Ce2YNi2Si2 (R-3m) by r²SCAN => 5d-projected electron count per Ce site in the occupied bands 2.6, EF-referenced center of mass of the occupied Ce 5d partial DOS -2.29 eV, 4f-projected electron count per Ce site in the occupied bands 1.1, EF-referenced center of mass of the occupied Ce 4f partial DOS -0.72 eV, 4d-projected electron count per Y site in the occupied bands 2.1, EF-referenced center of mass of the occupied Y 4d partial DOS -2.51 eV